Computed values

CuAu14Al (Amm2) / DFT (r2SCAN) / avg. Bader charge (Cu): 0.35 e / avg. Bader charge (Au): -0.15 e / avg. Bader charge (Al): 1.79 e
Rb2Dy2US6 (C2/m) / r²SCAN+rVV10 / effective mass of electrons at an angle of 3° to the crystallographic a axis: 15 m₀ / conduction-band effective mass along b: 28 m₀